| crystal | method | remark | harmonic heat capacity (100 K) [J/(g K)] | harmonic heat capacity (150 K) [J/(g K)] | harmonic heat capacity (200 K) [J/(g K)] | harmonic heat capacity (250 K) [J/(g K)] | harmonic heat capacity (300 K) [J/(g K)] | harmonic heat capacity (400 K) [J/(g K)] |
|---|---|---|---|---|---|---|---|---|
| a-SiC<sub>0.641</sub>N<sub>0.923</sub> (3.017 g/cm3) | r2SCAN+rVV10 | a learned potential made the glass | 0.153 | 0.311 | 0.462 | 0.597 | 0.711 | 0.883 |
| a-La-Ge-Te-O (cation ratio La:Ge:Te = 36:9:55) | r2SCAN+rVV10 | a learned potential made the glass | 0.187 | 0.253 | 0.299 | 0.334 | 0.359 | 0.391 |